DFT results

Na3Ba2NpSe6 (C2/m, #12)
functional: HSE
calculated lowest direct bandgap: 1.15 eV

K2Na2P2S6 (C2/m, #12)
functional: r²SCAN+rVV10
calculated lowest direct bandgap: 3.59 eV

TlCrGe2Cl8 (P-3, #147)
functional: r²SCAN+U+rVV10
calculated lowest direct bandgap: 2.35 eV
calculated band gap in the presence of spin-orbit coupling: 2.15 eV

Gd2Te4SO14 (P-1)
functional: HSE
calculated lowest direct bandgap: 4.90 eV
calculated band gap in the presence of spin-orbit coupling: 4.83 eV

CsCdInCl6 (P312, #149)
functional: HSE
calculated lowest direct bandgap: 5.10 eV
calculated band gap in the presence of spin-orbit coupling: 5.08 eV

BaMn(BO3)2 (R-3, #148)
functional: HSE
calculated lowest direct bandgap: 3.54 eV

rhombohedral C3H9In
functional: HSE
calculated lowest direct bandgap: 5.06 eV
calculated band gap in the presence of spin-orbit coupling: 5.01 eV

Ra4AcIr3O12 (C2/m, #12)
functional: HSE
calculated lowest direct bandgap: 1.34 eV

CuPd3O6 (Cmmm, #65)
functional: HSE
calculated lowest direct bandgap: 0.78 eV

CaB5O7F3 (Cmc21, #36)
functional: HSE
calculated lowest direct bandgap: 8.78 eV
calculated band gap in the presence of spin-orbit coupling: 8.78 eV

Ba2MnSe3 (Cmcm, #63)
functional: HSE
calculated lowest direct bandgap: 2.51 eV

Rb3TlTh2S6 (C2/m)
functional: HSE
calculated lowest direct bandgap: 2.52 eV
calculated band gap in the presence of spin-orbit coupling: 2.23 eV
calculated smallest direct gap including spin–orbit coupling (SOC): 2.51 eV

Fr2LiRh3F12 (R-3m, #166)
functional: HSE
calculated lowest direct bandgap: 3.40 eV
calculated band gap in the presence of spin-orbit coupling: 3.26 eV
calculated smallest direct gap including spin–orbit coupling (SOC): 3.26 eV

MnTiSb2O8 (Cmmm, #65)
functional: HSE
calculated lowest direct bandgap: 1.80 eV
calculated band gap in the presence of spin-orbit coupling: 1.68 eV

SnVF4 (C2/c, #15)
functional: HSE
calculated lowest direct bandgap: 2.14 eV
calculated band gap in the presence of spin-orbit coupling: 2.03 eV

Mn2(PO4)Cl (Pna21, #33)
functional: HSE
calculated lowest direct bandgap: 5.15 eV